Calculated properties

scalar-relativistic Hartree-Fock gives an isolated pair of neutral B and As atoms (lowest electronic state found, head-on collision, by centre-of-mass energy) (remark: not checked against measurements) a distance of closest approach (at 1000 eV) of 0.3464 Å and a distance of closest approach (at 3000 eV) of 0.2082 Å.
ωB97X-D3(BJ) gives the gas-phase protolysis MoCp(CO)2(NO) + HI → MoI(CO)2(NO) + CpH a Mo-C distance (reacting bond in the first reactant) of 2.34 Å, a Mo-C Mayer bond order (reacting bond in the first reactant) of 1.78, a Hirshfeld charge on the Mo in the first reactant of 0.36 e, a H-I distance (reacting bond in the second reactant) of 1.61 Å and a H-I Mayer bond order (reacting bond in the second reactant) of 0.99.
one-shot HSE06 on r²SCAN+rVV10 orbitals and geometries gives a T-phase (P42/nmc) ZrO2 (101) film with 6 layers of metal ions and vacuum on both sides (indexed on a 3.6 × 3.6 × 5.2 Å cell, 1×2 cell, bare, doped with 2 Y for Zr and 1 O vacancy per 91 Å² cell, dopants in the second cation layer) (remark: not checked against measurements) a solution energy (taking up bixbyite Y2O3 and giving off monoclinic ZrO2) of -0.591 eV per Y.
r²SCAN + defect scattering theory gives Al on Zr's site in Zr4Al3 in P6/mmm (the 2d Zr site) (remark: not checked against measurements) a residual resistivity in the dilute limit (averaged over directions) of 19.5 μΩ cm per at.%, a residual resistivity in the dilute limit (along a) of 26.8 μΩ cm per at.% and a residual resistivity in the dilute limit (along c) of 4.80 μΩ cm per at.%.
HSE06 on r²SCAN geometries gives a Zn atom (bonded to 4 O; 3.20 Å from the defect) at an O vacancy (charge +2; the missing O was bonded to 1 Ga and 2 Zn; nearest metals Zn at 2.0 Å, Ga at 2.0 Å, Zn at 2.5 Å, Zn at 3.2 Å and Ga at 3.2 Å) in amorphous Ga-Zn-O with Ga:Zn = 1:5 (remark: such values missed their lab check; a learned potential made the glass) a quadrupole coupling C_Q of ⁶⁷Zn of 26.0 MHz.
HSE06 predicts that a Cr dopant on a Ga site in indium gallium zinc oxide in P2/m, #10 (Ga and Zn ordered in rows, charge +2, spin 1/2, about Cs symmetry, nucleus: O with 1 Cr at 1.63 Å and 2 Zn at 2.16 Å, 1.63 Å from the atom with the most spin) has a net p spin on the atom (in its PAW sphere) of -0.095 electrons.
ωB97M-V//ωB97X-D3(BJ) predicts that gaseous Zr(NEt2) (name: (diethylamido)zirconium) (remark: a ground state's spin is unsure) has a change in the cation's energy on relaxing from the neutral's geometry (the cation is rearranged) of -0.17 eV and a change in the anion's energy on relaxing from the neutral's geometry of -0.12 eV.
RPBE//rev-vdW-DF2 predicts that *W(CO)3 → *W(CO)2 + *CO on the Si-terminated (112) facet of tetragonal-phase WSi2 has an activation barrier from the adsorbed reactant of 0.87 eV.
r²SCAN+rVV10//rev-vdW-DF2 predicts that the reaction EtCpH* → (EtCp)* + H* on Ru/Si-terminated CsCl-type RuSi(110) (EtCpH: 1-ethylcyclopentadiene) (remark: the same calculation in rev-vdW-DF2 missed its lab check) has an activation barrier from the adsorbed reactant of 0.95 eV and an energy of the transition state relative to the gas-phase reactant of -0.62 eV.
LC-ωPBE-D3(BJ)/SMD//B3LYP-D4 gives the aqueous cleavage of the Si-O bond of Si(CH2Cl)(OH)2-OSiH3 (a cluster model of a low-k film or a silane's monolayer) by H3PO4 (with 3 extra explicit water molecules and 1 M etchant, via an associative route) (remark: this method missed its lab check; the change with temperature is unreliable) a log10 of the Eyring rate per bond in s⁻¹ (80 °C, 1 mol/L of etchant) of -0.4 and a log10 of the Eyring rate per bond in s⁻¹ (160 °C, 1 mol/L of etchant) of -0.1.
rev-vdW-DF2 predicts that the band of the bend of SiH bonded to B and two Si (mixed with the rock of BH2 bonded to two Si; the higher in wavenumber of 2 such; one mode per cell) at the reacting site after the step BH3(g) + H* → BH2* + H2(g) (at a surface Si atom) on Si(001)(2×1)-H (lateral cell size 2.4 nm²) (remark: the product may have lower forms) has a harmonic wavenumber of 607 cm-1.
optB86b-vdW gives a 5-layer stack of BN in Ab Ca Ac Ca Ab stacking (sites lettered from the bottom, anions in capitals) (remark: not checked against measurements) a lattice constant (fixed at the lone layer's) of 2.510 Å, an interlayer binding energy (per interface) of 25.47 meV/Å², an electrostatic potential step (vacuum above minus below) of 0.0 mV and an out-of-plane 2D polarization (positive upward) of 0.000 pC/m.
LDA gives Hf0.5Zr0.5O2 (polar orthorhombic, No. 29) doped with Sc and Nb on 12.5% and 12.5% of the cation sites respectively (stress-free, Hf12Zr12Sc4Nb4O64 SQS supercell, one configuration) a mean static permittivity (at fixed strain) of 24.4, a static permittivity along the long axis a (at fixed strain) of 21.8, a static permittivity along b (at fixed strain) of 26.7 and a static permittivity along the polar axis c (at fixed strain) of 24.6.
ωB97M-V//ωB97X-D3(BJ) gives gaseous GeHMe (name: hydrido(methyl)germanium) a ground-state spin multiplicity of 1.
PBEsol predicts that wurtzite AlN ((0001) film at -1% biaxial strain) (remark: not checked against measurements) has a static permittivity perpendicular to c (at fixed strain) of 8.09 and a static permittivity along c (at fixed strain) of 9.59.
r²SCAN+rVV10 predicts that one CH4 molecule in densified a-SiO2 (saddle-point configuration at one amorphous cell's Si9O9 ring bottleneck, nearest atom 2.17 Å from the center in the gas-free matrix, minimum penetrant–matrix distance H–O 2.05 Å) (remark: the glass is a bond-switching model) has a harmonic wavenumber of the guest with the glass held still (13th highest mode) of 370 cm-1 and a harmonic wavenumber of the guest with the glass held still (14th highest mode) of 320 cm-1.